First-principles data

Task: estimate the optB88-vdW//rev-vdW-DF2 result for the elementary reaction SiH₄* → SiH₃* + H* on the Si-terminated (111) surface of C54-phase TiSi₂ at a preadsorbed Cl coverage of 7.3 nm⁻² (1.36 nm² of surface per periodic cell) (remark: not checked against measurements; the surface itself rearranges; the layer rearranges into a lower form than its reference; an adsorbed state may be short-lived; the layer has a lower arrangement that the search missed; may include a further rebuilding of the surface).
Answer: reaction energy at infinite separation of the adsorbed species -0.51 eV

Q: What does r2SCAN give for a Ti_Si-C_Si pair in beta-Si₃N₄ (space group P6₃/m) (charge 0, Cs symmetry, local vibrational mode: the highest of 2, in a phonon gap) (remark: may lie within the host's longitudinal optical band)?
A: The squared amplitude of the normalized mass-weighted eigenvector on a Si atom close to the defect is 0.02.